Calculated properties

Within PBEsol, the Zr-Au-In compound Zr2AuIn (I4/mmm) is found to have an energy of formation of -0.47 eV per atom.
Within r2SCAN, Ra3Ga3NbSi2O14 (P1) is found to have an energy of formation of -2.79 eV per atom.
lithium copper sulfide (LiCu3S2) (Pn-3m) was studied in r2SCAN, where its energy of formation equals -0.47 eV per atom.
Within r2SCAN+rVV10, thallium platinum selenide (TlPt2Se3) (R-3m) is found to have an energy of formation of -0.48 eV per atom.